Q: What does PET-OMAD-S (machine-learned potential) give for a neutral C vacancy (next to 3 Cr and 3 Mo) in NbMoCr2Al2C2 (P3m1) (32-atom cell, from the pure elements)?
A: The energy of formation is 1.11 eV.

Task: estimate the DFT (r2SCAN) result for a (11-20)-oriented NiAs-type nickel monotelluride surface (7.9 Å film).
Answer: D(E) averaged from about 0.4 eV below to about 0.4 eV above E_F 0.658 states/eV per atom

Q: What does HSE06@PBE give for Zn3SeTe2 (P3m1)?
A: The calculated smallest direct gap is 1.472 eV.

Task: estimate the PBE+D3 result for InGaAlAs3 (Cm) (remark: doubtful: it includes the strain energy of another functional's geometry).
Answer: heat of formation -0.38 eV per atom